Simulation summary

At the PBEsol+D3(BJ) level, a sheet of Ga4SeS3 in Cm (3 layers) (remark: doubtful) shows an E_vac − E_VBM of 5.65 eV.
According to HSE06@PBE, the (100) surface of θ-Al2O3 in C2/m (17.4 Å film) has an E_vac − E_VBM of 8.22 eV.
At the PW91 level, the (11-20) surface plane of rhombohedral ordered Sc0.75Al0.25N in R-3m (7.8-Å-thick slab) shows an E_vac − E_VBM of 3.15 eV.
According to HSE03, the (11-20) surface plane of trigonal In2AlAsSb2 in P3m1 (9.0-Å-thick slab) has an E_vac − E_VBM of 5.14 eV.